DFT results

r2SCAN on r2SCAN+rVV10 geometries gives the reaction Ga-O + HF → Ga-F + H-O of one molecule with one Ga-O bond in amorphous InGaZnO4 (at one 1.9 Å bond picked as typical, with the attacked Ga bonded to 5 O, and the leaving O to 1 Ga and 3 In at angles of 95°, 97° and 134° to the bond) (remark: the same calculation in r2SCAN+rVV10 missed its lab check on reaction energies; a learned potential made the glass; other bonds change too; the search is unsure in glasses with a metal; the molecule falls apart with no barrier; the attacked bond doesn't fully break) an overall reaction energy from the free gas molecule and guest-free glass to the product (negative if downhill) of 0.08 eV. transition-state theory on HSE06-D3(BJ)//r2SCAN+rVV10 predicts that the reaction O-H* + Ru(EtCp)2 → O-Ru(EtCp)* + EtCpH (first ligand exchange) on hydroxylated monoclinic HfO2(-111), with 2.3 terminal OH and 2.3 bridging OH per nm² (1.31 nm² cell) (remark: r2SCAN+rVV10 missed its lab check on barriers; the products lie above the transition state; the reference surface relaxed to a lower form) has a log10 of the surface reaction rate constant in s⁻¹, starting from the adsorbed state, at 100 °C of -15.9, a log10 of the surface reaction rate constant in s⁻¹, starting from the adsorbed state, at 200 °C of -9.9, a log10 of the surface reaction rate constant in s⁻¹, starting from the adsorbed state, at 300 °C of -5.9 and a log10 of the surface reaction rate constant in s⁻¹, starting from the adsorbed state, at 400 °C of -3.1. HISS gives an O vacancy in amorphous Ga-Zn oxide (Ga:Zn = 1:1) (162-atom sample no. 6, Fermi level at the conduction band minimum, against ½O2) (remark: a learned potential made the glass; not checked against measurements) a ΔE_f of the most stable configuration among the sites, q = +2 of 4.57 eV and a ΔE_f of the most stable configuration among the sites, q = 0 of 3.21 eV. DFT-HSE06 gives V_In with 2 added H near the a-HfO₂/a-In₃GaZn₂O₈ interface (3.2 Å from interface 1 on the amorphous In₃GaZn₂O₈ side) (remark: one site in one model; includes a wider rearrangement of the stack; the passivant doesn't stay bonded at the defect; not checked against measurements) a binding energy of 2 H relative to free atoms (positive = bound), in charge state +1 before and after of 8.51 eV. DFT-HSE06 predicts that NiAs-type PtPb (relaxed using the r2SCAN functional) has a ρ₀λ product along a (constant mean free path approximation) of 8.58 ×10⁻¹⁶ Ω m², a resistivity–mean free path product for transport along c, constant-λ approximation of 18.7 ×10⁻¹⁶ Ω m² and a ρλ product (constant mean free path, from the direction-averaged conductivity) of 10.5 ×10⁻¹⁶ Ω m². r2SCAN+rVV10//rev-vdW-DF2 predicts that N(CH₃)₂ on CsCl-type RuSi(110) terminated by both Ru and Si (remark: the same calculation in rev-vdW-DF2 missed its lab check) has a reaction energy to form it from the gases CH₄, NH₃ and H₂ of 1.71 eV. one-shot HSE06 on r2SCAN+rVV10 orbitals and geometries predicts that an isolated slab of 6 cation layers cleaved from bulk brookite TiO₂ parallel to (100) (indices based on a 9.2 × 5.4 × 5.1 Å unit cell, -2% in-plane biaxial strain, no adsorbates) (remark: not checked against measurements; one-shot gaps come out too wide in this compound; the k-mesh can miss a band edge) has an electron affinity χ (two-surface average) of 4.43 eV and a calculated band-gap energy (counting any surface states) of 4.31 eV. PBE0-D3(BJ)//ωB97X-D3(BJ) predicts that the gas-phase dissociative ionization e⁻ + Htriaz → CH3CHNNNHCH(CH3)2⁺ + CH3 + 2 e⁻ (parent molecule: 1,3-diisopropyltriazene) has a 0 K thermochemical threshold energy of 9.10 eV.